{"compound": "clean (100) surface of TiN", "system": "reaction [C2H2N3]* + MoO2Cl2 → Cl* + [C2H2N3]MoO2Cl* at a full inhibitor layer of 1,2,4-triazole (bound by triazole → C2H2N3* + ½ H2; 5.6 per nm²), less one molecule per cell,, in-plane cell area 1.78 nm², pressure of the gas 10 Pa", "method": "transition-state theory on optB88-vdW//r²SCAN+rVV10", "remark": "not checked against measurements; in the adsorbed product the ligand only bridges to the surface; the product can fall back, so it assumes a further step that takes 1 s; with estimated vibrations", "log10 of the net rate per site in s⁻¹, ignoring competing reactions (250 °C)": 1.8, "log10 of the net rate per site in s⁻¹, ignoring competing reactions (400 °C)": 1.1, "log10 of the net rate per site in s⁻¹, ignoring competing reactions (550 °C)": -1.1}
{"compound": "dissociation of adsorbed CH3CH(CH3)NCH2 into adsorbed CH3CH(CH3)NCH and H on the Ni/Si-terminated NiSi(111) surface", "method": "RPBE//rev-vdW-DF2", "remark": "not checked against measurements", "reaction energy (each species adsorbed separately) [eV]": 0.02}
{"compound": "initially bare rutile TiO2(110), after replacing 0.9 O per nm² by 2 F each", "system": "reaction O(surface) + F2(g) → 2 F(surface) + 1/2 O2(g), 1.15 nm² cell", "method": "rev-vdW-DF2//r²SCAN+rVV10", "remark": "not checked against measurements; a rebuilt layer, which a real surface needn't reach; sensitive to the slab's thickness", "mean reaction energy (from zero up to this coverage) [eV]": -4.81}
{"compound": "bcc wolfram", "system": "N at an interstitial site, in the energetically most favorable arrangement on its migration route", "method": "RPBE", "remark": "the same calculation in PBEsol missed its lab check", "lowest principal value of the elastic dipole (positive if it expands the crystal) [eV]": 7.8, "middle principal value of the elastic dipole (positive if it expands the crystal) [eV]": 7.8, "highest principal value of the elastic dipole (positive if it expands the crystal) [eV]": 27.4}
{"compound": "amorphous SiO2 with 4.1 Si-CH3 groups/nm²", "system": "O atom (in a molecule with no bond to the surface; bonded to C and Si; one of 3 alike) of intact adsorbed SiPh(OMe)3, coverage 0.69 × 10¹⁴ cm⁻²", "method": "r²SCAN on r²SCAN+rVV10 geometries", "remark": "one small patch, and a learned potential made the glass", "Bader charge of O (ground state) [e]": -1.38, "Bader charge of O (with the core hole, counting its charge) [e]": -0.77, "adsorbate's gain of Bader electrons with the core hole (which overstates the charge transfer)": 0.05, "range of the initial-state O 1s shifts over the like atoms (highest less lowest) [eV]": 0.11}
{"compound": "hydrogenated amorphous silicon carbonitride (SiCN:H) with 39% H (modelled as Si36N22C28H54)", "system": "reaction Si-C + CH3OH → Si-OCH3 + H-C of one molecule with one Si-C bond, at one 1.89 Å bond picked for a low product, with the attacked Si bonded to 1 H, 1 N and 2 C, and the leaving C to 1 H and 3 Si at angles of 90°, 110° and 146° to the bond", "method": "r²SCAN on r²SCAN+rVV10 geometries", "remark": "barely checked against measurements; the glass is a bond-switching model; probably about 0.2 eV too low, to judge by coupled cluster on molecules", "transition-state energy (relative to the free gas and the empty glass) [eV]": 1.45, "activation barrier (from the molecule's lowest state beside the bond) [eV]": 1.73}
{"compound": "rearranged form of bare monoclinic HfO2(001), after replacing 2.8 O per nm² by S", "system": "1.05 nm² surface cell", "method": "rev-vdW-DF2//r²SCAN+rVV10", "shift of the vacuum level from the unmodified surface (against the potential deep in the slab) [eV]": 0.47}
{"compound": "antipolar orthorhombic ZrO2 (space group Pbca) with substitutional tin at 6.25% of cation sites and charge-uncompensated vacancies at 1.56% of O sites", "system": "fully relaxed, single Zr30Sn2O63 SQS", "method": "HSE06 on r²SCAN+rVV10 geometries", "remark": "not checked against measurements", "energy relative to the polar Pca21 phase [meV per formula unit]": 0.2}
{"compound": "gas-phase dissociation ZnCl(Me-amd) → Zn(Me-amd) + Cl", "system": "Me-amd: N,N'-dimethylacetamidinato", "method": "PBE0-D3(BJ)//ωB97X-D3(BJ)", "remark": "not checked against measurements", "bond dissociation energy at 0 K [eV]": 4.62}
{"compound": "TeO(OH) + O⁺ + 2e⁻ channel in the electron ionization of gas-phase TeO2(OH)", "method": "B2GP-PLYP-D3(BJ)//ωB97X-D3(BJ)", "remark": "not checked against measurements", "thermochemical threshold energy at 0 K [eV]": 16.05}
{"compound": "AlEt3 adsorbed on bare β-Ga2O3(010)", "system": "0.73 intact molecules per nm²", "method": "r²SCAN+rVV10", "remark": "partly dissociated, with a bond stretched by over 18%; the surface is metastable, as it has a lower form; at best metastable, as a reacted form is lower in r2SCAN+rVV10", "net Bader charge on the adsorbate [e]": 0.44, "vacuum level shift on adsorption [eV]": -0.81}
{"compound": "Sc3As2", "space_group": "Pnma", "system": "r2SCAN structure, axes b < a < c", "method": "PBEsol + Boltzmann transport with a constant mean free path", "remark": "the same calculation in r2SCAN missed its lab check; the mean Hall coefficient's sign depends on the scattering that is assumed; so anisotropic that a polycrystal's value can lie far from the mean", "ordinary weak-field Hall coefficient at 295 K (negative if electron-like) (field along a) [×10⁻¹⁰ m³/C]": -0.831, "ordinary weak-field Hall coefficient at 295 K (negative if electron-like) (field along b) [×10⁻¹⁰ m³/C]": 3.65, "ordinary weak-field Hall coefficient at 295 K (negative if electron-like) (field along c) [×10⁻¹⁰ m³/C]": -3.47, "ordinary weak-field Hall coefficient at 295 K (negative if electron-like) (averaged over directions) [×10⁻¹⁰ m³/C]": -0.219}
{"compound": "Sc-Nb co-doped m-ZrO2 (P21/c), 6.25 cat% Sc and 6.25 cat% Nb", "system": "fully relaxed, single Zr28Sc2Nb2O64 SQS", "method": "r²SCAN", "remark": "not checked against measurements", "shortest edge of the pseudocubic cell [Å]": 5.136, "middle edge of the pseudocubic cell [Å]": 5.209, "longest edge of the pseudocubic cell [Å]": 5.317}
{"compound": "gas-phase dissociative ionization e⁻ + Hacac → CH3C(OH)CHCO + CH3⁺ + 2 e⁻", "system": "parent molecule: acetylacetone (enol)", "method": "PBE0-D3(BJ)//ωB97X-D3(BJ)", "thermochemical threshold energy at 0 K [eV]": 13.74}
{"compound": "gaseous InF2(NH2)", "system": "name: amidodifluoroindium", "method": "ωB97M-V//ωB97X-D3(BJ)", "remark": "not checked against measurements", "vertical ionization energy [eV]": 10.77, "adiabatic ionization energy [eV]": 9.80, "vertical electron affinity [eV]": 0.55, "adiabatic electron affinity [eV]": 1.64, "anion vertical detachment energy [eV]": 2.86}
{"compound": "monoclinic β-Ga2O3 (C2/m) with 2.5% of the Ga atoms replaced by Si (9.5×10²⁰ cm⁻³)", "system": "neutral dopants periodically arranged on sites with 4-fold oxygen coordination, undoped lattice constants from r2SCAN, SOC omitted", "method": "LAK on r²SCAN geometries", "remark": "not checked against measurements", "Fermi level above the conduction band edge (undoped host with as many electrons in rigid bands) [eV]": 1.024, "density of states at the Fermi level (undoped host with as many electrons in rigid bands) [per eV per cm³]": 1.7e+21}
{"compound": "Si substituting for Al at the Σ5 (210)[001] symmetric tilt grain boundary in CsCl-type RuAl", "system": "one solute atom per 1.19 nm²", "method": "RPBE", "remark": "not checked against measurements", "Rice-Wang change in the work of separation per solute atom (negative if embrittling) (solute left where the cleavage finds it) [eV]": 0.52}
{"compound": "gas-phase reaction W(OiPr)6 → WH(OiPr)5 + Me2CO", "method": "transition-state theory on r²SCAN-D4//PBE0-D3(BJ)", "remark": "not checked against measurements", "log10 of the high-pressure rate constant in s⁻¹ (200 °C)": -9.8, "log10 of the high-pressure rate constant in s⁻¹ (300 °C)": -5.6, "log10 of the high-pressure rate constant in s⁻¹ (400 °C)": -2.7}
{"compound": "an isolated pair of neutral Lu and Hf atoms", "system": "lowest electronic state found, positive if the Hf end is positive", "method": "scalar-relativistic r²SCAN", "dipole moment (1.5 Å apart) [D]": -0.28, "dipole moment (1.6 Å apart) [D]": -0.45, "dipole moment (1.8 Å apart) [D]": -0.92, "dipole moment (2 Å apart) [D]": -1.12, "dipole moment (2.2 Å apart) [D]": 0.05, "dipole moment (2.4 Å apart) [D]": -0.29}
{"compound": "MoCl⁻ + NH2 channel of dissociative attachment to MoCl(NH2) in the gas phase", "method": "r²SCAN-D4//ωB97X-D3(BJ)", "remark": "not checked against measurements; a ground state's spin is unsure", "thermochemical threshold energy at 0 K [eV]": 2.11}
{"compound": "gaseous CF2I", "system": "name: difluoroiodomethyl radical", "method": "ωB97M-V//ωB97X-D3(BJ)", "C 2p share of the orbital emptied by vertical ionization [%]": 39, "I 5p share of the orbital emptied by vertical ionization [%]": 27, "F 2p share of the orbital emptied by vertical ionization [%]": 18, "C 2s share of the orbital emptied by vertical ionization [%]": 11, "share of the orbital emptied by vertical ionization that lies outside the free atoms' occupied shells [%]": 4, "root-mean-square radius of the orbital emptied by vertical ionization [Å]": 1.7}
{"compound": "interstitial hydrogen impurity in an asymmetric Σ75 coincidence boundary of fcc copper, (3 -4 0)/(2 -11 10), 52.2°", "system": "site 48 of 151, sorted from most to least stable with an ML potential, 1.04 solute atoms nm⁻²", "method": "RPBE", "remark": "not checked against measurements", "segregation energy from its most stable site in bulk Cu (negative if bound) [eV]": -0.06}
{"compound": "β-Si3N4(0001) surface terminated with 6.0 NH2 and 6.0 NH per nm²", "system": "band of the antisymmetric C-H stretch of CH3 bonded to N (the 2nd highest in wavenumber of 3 such; one mode per cell) at the reacting site after the step N-H* + HfCp(NMe2)3 → N-Hf(C5H5)(NMe2)2* + HNMe2, cell area 1.5 nm²", "method": "r²SCAN+rVV10", "remark": "not checked against measurements; the product may have lower forms", "infrared intensity (per cell, field normal to the surface) [km/mol]": 0.0}
{"compound": "bare Rh(111)", "system": "Co atom (in C6H5CoO; bonded to 6 C, and to 2 Rh of the surface) of the adsorbed product of the step CoCp(CO)2 → Co(C5H5)(CO)* + CO*, coverage 1.01 per nm²", "method": "PBEsol ΔSCF on r²SCAN+rVV10 geometries", "remark": "not checked against measurements; the product may have lower forms; less sure for a transition metal in a compound", "core-level Co 2p3/2 binding-energy shift (relative to Co bonded to 7 C in gaseous CoCp(CO)2, after adding the adsorbate-free surface's work function) [eV]": -2.39}